Simulation summary

Crystal; Symmetry; System; Theory; Remark; Result
(11-20)-oriented Mg1 O2 Zn1 surface; P3m1, #156; -; the study of adsorption in HSE06+D4 (starting from r2SCAN's structures); at this coverage; H* adsorption energy ΔE_ads (hybrid DFT, HSE06+D4) 0.715 eV
Ca5 Ni3; I4/mcm, #140; -; revTPSS; -; "D_calc 3.23 g/cm^3; electronic density of states at the Fermi level N(EF) 0.64 per eV per atom"
Ga1 Ta3; P42/n, #86; -; r2SCAN; -; cell volume per atom 17.4 Å^3/atom
Ga4 Pt4 Tb3; Immm, #71; -; r2SCAN; -; heat of formation -1.14 eV atom⁻¹
BaPtIn6; P4/mmm; -; r2SCAN+rVV10; -; cell volume per atom 26.0 Å^3/atom
Mo2 Nb2 W3; R-3m, #166; -; r2SCAN; 56% if the elements aren't told apart; relative area of the most exposed facet family in the Wulff construction 28 %
Zr7IrO16; P1; -; r2SCAN; -; cell volume per atom 11.5 Å^3/atom
Ba3 O1 Se2; C2/c, #15; -; r2SCAN+rVV10; -; B0 38 GPa
Ni2MnGa; P4/mmm; (111) surface, slab: large; r2SCAN; -; "C adsorption energy (r2SCAN) 2.51 eV; DFT-r2SCAN CO adsorption energy -1.60 eV; r2SCAN adsorption energy of C relative to that of CO 4.11 eV"
In1 O6 Y3; R-3, #148; -; r2SCAN; -; "D_calc 5.48 g/cm^3; formation energy ΔEcp relative to the most competing phases 9 meV per atom; cohesive energy (E_coh) 6.54 eV atom⁻¹"
Al1 Na1 P2 S6; Fdd2, #43; -; r2SCAN; -; heat of formation -0.78 eV atom⁻¹
Na4Ba3As4; Immm; anion: As; r2SCAN+rVV10; -; reaction energy for hydrolysis to AsH3 -0.64 eV per H₂O
P1 Ti1 Y1; P4/nmm, #129; -; r2SCAN+rVV10; -; "largest site-resolved magnetic moment 0.18 μB; μ0M 0.11 T; absolute spin polarisation at the Fermi level 5 %; E(lowest non-FM order) − E(FM) 7 meV per magnetic atom"
(0001)-oriented Th2 Zn17 surface; R-3m, #166; -; RPBE; -; "RPBE ΔE_ads(*H) -0.11 eV; RPBE ΔE_ads(*S) -2.25 eV; difference in energy of adsorption (H minus S) at the GGA-RPBE level 2.14 eV"
Al1 La1 O6 Te1; P-31c, #163; neutral V_O; r2SCAN; -; change in net spin moment caused by a single vacancy 0.00 μB
(100)-oriented La4 Sn1 Te3 surface; I4/mmm, #139; -; the study of adsorption in HSE06+D4 (starting from r2SCAN+rVV10's structures); -; H* adsorption energy ΔE_ads (hybrid DFT, HSE06+D4) 0.07 eV